First-principles data

Calculations on Mn replacing Ni (Mn_Ni) (site 2 of 2) in CoNi6Ti in P4/mmm, no. 123 (1 in every 24 substituted) with GAM (remark: doubtful: it includes the strain energy of another functional's geometry) yield a substitution energy E_sub of 0.0 eV.

With PBEsol, we obtain for C5Nb2Si3 in P3m1, no. 156 a D(E) averaged from about 0.4 eV below to about 0.4 eV above EF of 0.346 states/eV per atom.

With HSE06, we obtain for the Au4Ba3Cu2(010) surface in C2/m, no. 12 (4.6 Å thick film) a calculated bandgap of 0.0 eV.

With PBEsol+DMFT, we obtain for α-PbO2-type manganese(II) fluoride a max. long-lived d moment (PM state) of 4.920 μB and a largest unscreened (instantaneous) d-shell local moment of 4.928 μB.

Calculations on Re replacing Hf (Re_Hf) in tetragonal strontium hafnate in I4/mcm, no. 140 (1 in every 8 substituted) with PBEsol yield a net spin magnetisation per cell of 3 μB.

With AM05, we obtain for Pt substituting for Ni (site 2 of 3) in CaHf2Ni9 in C2/m (1 in 27) a D(E) averaged from about 0.4 eV below to about 0.4 eV above EF of 1.087 states/eV per atom and a highest spin magnetic moment among all atomic sites of 0.001 μB.

Calculations on GaIr4Y4 in C2/m, no. 12 with BEEF-vdW yield a D(E) averaged from about 0.4 eV below to about 0.4 eV above EF of 0.588 states/eV per atom.

With MACE-MPA-0 (machine-learned potential), we obtain for BaGa2MgZn in I-4m2, no. 119 an E_form of -0.3 eV atom⁻¹.

With r2SCAN, we obtain for a neutral Ni-on-Y antisite in Y2Ni3ZnGa4 in P-4m2 (30-atom cell, from the pure elements) a formation energy E_f of 4.0 eV.

Calculations on Mn replacing Te (Mn_Te) in hexagonal gallium telluride (1 in every 16 substituted) with rVV10 yield a D(E) averaged from about 0.4 eV below to about 0.4 eV above EF of 0.138 states/eV per atom, a spin polarisation of the electronic states near the Fermi level of -5.63 %, a net spin magnetisation per cell of 3.062 μB and a highest spin magnetic moment among all atomic sites of 3.661 μB.

Calculations on Co2Cu3Hf3 in P-62m, no. 189 with PBEsol yield a D(E) averaged from about 0.4 eV below to about 0.4 eV above EF of 0.749 states/eV per atom.

With PBEsol, we obtain for Re replacing Mn (Re_Mn) in Br2Cl4K2Mn in I4/mmm, no. 139 (1 in every 4 substituted) a substitution energy E_sub of 1.4 eV.

With TM, we obtain for Pd3Te4 in I41/amd, no. 141 a D(E) averaged from about 0.4 eV below to about 0.4 eV above EF of 0.564 states/eV per atom.

Calculations on AlMg2Pd in P63/mmc, no. 194 with HSE06 yield a D(E) averaged from about 0.2 eV below to about 0.2 eV above EF of 0.273 states/eV per atom.

With BLYP, we obtain for Al6Cu3Ni2Pt in Fmm2, no. 42 a D(E) averaged from about 0.4 eV below to about 0.4 eV above EF of 0.241 states/eV per atom.

Calculations on As replacing Te (As_Te) in HgMgTe2 in I-42d, no. 122 (1 in every 20 substituted) with vdW-DF3-opt1 (remark: doubtful: it includes the strain energy of another functional's geometry) yield a substitution energy E_sub of 1.3 eV.

With PBEsol, we obtain for iron indium selenide in I-4, no. 82 a D(E) averaged from about 0.4 eV below to about 0.4 eV above EF of 0.406 states/eV per atom, a spin polarisation of the electronic states near the Fermi level of -90.18 % and a highest spin magnetic moment among all atomic sites of 3.180 μB.

With HSE06, we obtain for a (110) film of KNa2P (about 8 Å thick (on the ordered crystal's own axes), with In for the outermost Na) a calculated bandgap of 0.0 eV.

With PBEsol, we obtain for a (100)-oriented slab of HfNb2Si2 (roughly 10 angstroms thick, using the ordered phase's crystallographic axes, outermost niobium atoms replaced by tantalum) an average nearest-neighbor distance of 2.552 angstrom, a separation of the outermost nuclei along the surface normal of 8.690 angstrom and a separation between a replacement atom and the closest atom in the rest of the thin film of 2.541 angstrom.

Calculations on Ga replacing Si (Ga_Si) in nickel monosilicide in Pmmn, no. 59 (1 in every 16 substituted) with r2SCAN yield a lattice parameter a of 2.975 angstrom, a unit cell dimension b of 3.274 angstrom, a c lattice constant of 4.680 angstrom, a mean distance between the dopant and its 6 nearest neighbours of 2.424 angstrom and a volume change per atom of 0.776 %.

Calculations on a neutral Sb vacancy in PtSbS in P213 (24-atom cell) with r2SCAN yield a D(E) averaged from about 0.4 eV below to about 0.4 eV above EF of 0.442 states/eV per atom.

With HSE06, we obtain for Nb replacing Zr (Nb_Zr) (next to 6 S) in a sheet of Hf3S8Te2Zr2 (1 in every 4 substituted) a work function of 5.1 eV.

With BLYP, we obtain for Ca replacing Ba (Ca_Ba) in Ba2LiO6Ru in Fm-3m, no. 225 (1 in every 8 substituted) (remark: doubtful: it includes the strain energy of another functional's geometry) a substitution energy E_sub of 0.7 eV.

Calculations on Cu substituting for Ti in TiRh3 in Pm-3m (1 in 8) with r2SCAN yield a substitution energy E_sub of 3.2 eV.